Computed values

DFT (PBEsol) predicts that STi$_2$Zr [Cmcm, No. 63] has an elastic Debye temperature θ$_D$ of 508.4 K.

hybrid DFT (HSE06) gives Al$_6$As$_7$B [R3m, No. 160] (+2.25% biaxial strain in the (0001) plane) a volume per atom of 22.3 Å^3/atom.

DFT (PBEsol) gives CdHg2ZnTe4 [I-4] (+0.8% biaxial strain in the (001) plane) a volume per atom of 32.9 Å^3/atom.

DFT (PBEsol) predicts that CoP$_2$SrV [I-4m2, No. 119] has a volume per atom of 17.0 Å^3/atom.

PET-OMat-S (machine-learned potential) gives ordered Hf$_{0.5}$Ti$_{0.5}$Pd$_2$ [Pmma, No. 51] (remark: doubtful: it relaxed to a cell whose proportions differ from the given one's by over 8%) an isotropic shear modulus μ (Hill approximation) of 37.51 GPa, a VRH Young's modulus of 104.2 GPa, a frequency of the highest optical mode at Γ in the computed cell of 250.6 cm-1, a total energy with respect to the Cmmm-ordered phase of -3.675 meV/atom, a Voigt-Reuss-Hill Poisson ratio ν$_{VRH}$ of 0.389 and a polycrystalline P-wave velocity of 4.330 km/s.

GW (G0W0@r2SCAN) predicts that tetragonal trizinc diphosphide has a computed direct band gap of 0.989 eV. In experiments on it, the band gap is 1.5 eV (tetragonal, direct).

HSE06+BSE predicts that BrCa$_2$H$_3$ [P-3m1, No. 164] (-0.8% uniaxial strain along [0001]) has a refractive index at 589 nm including excitonic effects of 2.415.

DFT (r2SCAN) predicts that KMgBiI6 [P312] has an isotropic shear modulus μ (Hill approximation) of 5.27 GPa, a VRH Young's modulus of 13.80 GPa, a stiffness matrix element C11 of 26.29 GPa, a stiffness matrix element C12 of 12.62 GPa and a stiffness matrix element C13 of 7.92 GPa.

PET-OMAD-S (machine-learned potential) gives InPt$_2$SiZn$_4$ [P-6m2, No. 187] a volume per atom of 16.1 Å^3/atom.

hybrid DFT (HSE06) gives CoFe$_5$ [Amm2, No. 38] a computed E$_{gap}$ of 0.00 eV.

DFT (r2SCAN) predicts that BiGeTe$_3$ [P-31m, No. 162] (remark: doubtful: it includes the strain energy of another functional's geometry) has a formation energy from the elements of -0.20 eV per atom.

DFT (r2SCAN) predicts that Li$_3$Pd$_2$PtSi$_3$Y$_3$ [Imm2, No. 44] has a formation energy from the elements of -0.79 eV per atom.

hybrid DFT (HSE06) gives Ag$_2$O$_4$PbSi [I-4, No. 82] (at 16 GPa) a volume strain ε$_V$ of -12.58 %.

DFT (PBEsol) predicts that AgInSTe [R3m] has a stiffness matrix element C33 of 74.30 GPa, a stiffness matrix element C44 of 10.40 GPa, a Voigt-Reuss-Hill Poisson ratio ν$_{VRH}$ of 0.418, a polycrystalline P-wave velocity of 3.371 km/s, a transverse wave speed c$_T$ in a polycrystalline solid of 1.262 km/s and an elastic Debye temperature θ$_D$ of 139.4 K.

hybrid DFT (HSE06) predicts that BiO$_6$SbSr$_2$ [R-3, No. 148] (at 4 GPa) has a volume strain ε$_V$ of -2.800 %.

DFT (PBEsol) gives HfPd$_7$ [Fm-3m, No. 225] (at 4.5 GPa) a volume per atom of 14.7 Å^3/atom.

AK13 gives SOI2 [P21/m] a computed direct band gap of 1.438 eV.

CAM-B3LYP gives ordered Cs$_2$AgAs$_{0.5}$Sb$_{0.5}$ [Amm2, No. 38] a computed direct band gap of 4.034 eV.

DFT (r2SCAN) gives BaMoS4 [I41/a] (+2.4% biaxial strain in the (001) plane, other dimensions held) a strain-induced change in total energy of 6.744 meV/atom and an average in-plane normal stress (+ tensile, − compressive) of 1.579 GPa.

DFT (PBEsol) gives GaLaPtSi [Cmcm, No. 63] a lowest Γ-point phonon frequency excluding acoustic modes (imaginary reported as negative) of 73.71 cm-1.

DFT (PBEsol) predicts that Cd$_3$Mg$_3$SSe$_5$ [P3m1, No. 156] has a hole eff. mass (directional harmonic avg.) of 0.355 m₀.

MACE-MPA-0 (machine-learned potential) gives Au$_3$V [I4/mmm, No. 139] (remark: not the ground state) a formation energy from the elements of 0.05 eV per atom.

r2SCAN+rVV10 gives lanthanum iron oxide (LaFeO$_3$) [P4/mbm, No. 127] a density of states within about 0.2 eV of the Fermi energy of 0.249 states/eV per atom, a near-E$_F$ spin polarization of -14.57 % and a largest atomic spin magnetic moment of 3.889 μB. When LaFeO3 (Pnma) is measured, the ordered moment is 4.6 μB (for Fe).

DFT (PBEsol) gives HgPbSe$_2$ [P4/mmm, No. 123] a formation energy from the elements of -0.29 eV per atom.